Simulation summary

Crystal, Space group, Case, Method, Remark, Surface energy [J/m²]
Ti₄TaRu₅(101), "P4/mmm, no. 123", 12.0 Å thick, PBEsol, -, 3.1
magnesium acetylide(100), "P4₂/mnm, no. 136", 3.9 Å thick, PET-OMAD-S (machine-learned potential), -, 1.1
ordered PbS₀.₄Se₀.₆(001), "Immm, no. 71", 10.6 Å thick, PET-OMat-S (machine-learned potential), -, 0.5
cesium aluminum chloride(100), "Pnma, no. 62", 17.5 Å thick, r2SCAN+rVV10, -, 0.2
NiBi₂(110), "Pa3̄, no. 205", 6.9 Å thick, HSE06, doubtful: it includes the strain energy of another functional's geometry, 0.5
La₂OSe₂(100), "Cmc2₁, no. 36", 4.2 Å thick, PBEsol, -, 0.6
Sc₅CN₄(001), "I4/m, no. 87", 4.5 Å thick, r2SCAN, -, 1.4
Pd₃S₂(0001), "R32, no. 155", 10.3 Å thick, MACE-MPA-0 (machine-learned potential), -, 0.3
In₄GaAs₂Sb₃(010), "Imm2, no. 44", 8.9 Å thick, PET-OMAD-S (machine-learned potential), -, 0.5
TiBi4, C2/c, "(001) surface, 6.8 Å film", r2SCAN, "doubtful: the cells may differ in a second way, such as a distortion that only some of them made, so their differences needn't come from the stated change", 0.2
Nb₆WRh(100), "I4/mmm, no. 139", 11.4 Å thick, rev-vdW-DF2, doubtful: it includes the strain energy of another functional's geometry, 2.7
Cs₂TlRuF₆(110), "Fm3̄m, no. 225", 13.0 Å thick, PET-OMat-S (machine-learned potential), -, 0.2
VW₂Cr₃(101), "P4/mmm, no. 123", 11.2 Å thick, HSE06, doubtful: it includes the strain energy of another functional's geometry, 4.0
Mg₂CdHgSe₄(010), "Cm, no. 8", 8.6 Å thick, PET-OMat-S (machine-learned potential), -, 0.3
Sc3Ru3BP2, P-62m, "(10-10) surface, 11.3 Å film", HSE06, doubtful: it includes the strain energy of another functional's geometry, 2.3
TaMoAs2, P-3m1, "(10-10) surface, 5.7 Å film", HISS+SOC, doubtful: it includes the strain energy of another functional's geometry, 1.3